When three-step thermal ALD of Rh on the Rh(211) surface with sequential [RhCl(CO)2]2, O3 and H2 exposures (doses: 10 Pa for 2 s then 100 Pa for 10 s then 100 Pa for 10 s, with 5 s purges) is calculated with a mean-field microkinetic model on RPBE//rev-vdW-DF2 (worse than guessing on published processes) (remark: this model missed its lab check; every site acts as a step edge in the model; the model has no sink for the precursor's carbon, so any that stays limits growth; self-limited growth; the outcome rests on a by-product's vapour pressure, which is very unsure), the net Rh growth per cycle (100 °C) is 6.2 atoms/nm².